DFT results

compound, space group, system, functional, remark, result
VPtGe, P21/m, +3% biaxial strain in the (100) plane, PET-OMat-S (machine-learned potential), -, strain energy per atom 16.39 meV atom⁻¹; mean in-plane normal stress in the tension-positive convention 5.461 GPa
Ti6Al2As, P-62m, with the lattice vectors of Ti6Ga2As, DFT (LDA), -, DOS within ~0.2 eV of EF 0.901 states/eV per atom
Cd6ZnS7, R3m, -, DFT-PBEsol, -, average volume per atom 24 Å³ per atom
InGa3Al4Sb8, R3m, -, DFT-r2SCAN, -, hole effective mass mh* harmonically averaged over directions 0.179 m₀
Ag3CuCl4, I-42m, -, DFT-r2SCAN, without LO-TO splitting, highest optical phonon frequency at Γ 233 cm⁻¹
MgHf3C4, Pm-3m, -, DFT-PBEsol, -, bulk modulus 208 GPa
ScAlN2, P4mm, -, DFT-HSE06, -, calculated electronic band gap 1.3 eV
Ta2PdAu3, P4mm, -, DFT-HSE06, doubtful: the cell is unstable against strain in DFT, C11 184.2 GPa; C12 278.0 GPa; C13 167.2 GPa; C33 328.9 GPa; C44 89.81 GPa
VRhSb, F-43m, under 2.5 GPa pressure, DFT-PBEsol, -, DOS within ~0.2 eV of EF 0.888 states/eV per atom; mean Fermi speed 1.715 10⁵ m/s; spin polarization around the Fermi energy 99.36 %; largest atomic spin magnetic moment 1.088 μB
Ge2S3, R-3, -, HISS, -, calculated electronic band gap 1.0 eV
Na2Li2CaP2, R-3m, -, DFT-r2SCAN, -, ΔEf -0.8 eV atom⁻¹
Ta2W3Mo, Amm2, -, DFT-PBEsol, -, vL (polycrystal) 5.057 km/s; S-wave velocity of the polycrystalline material 2.672 km/s; Debye temperature (elastic) 351.7 K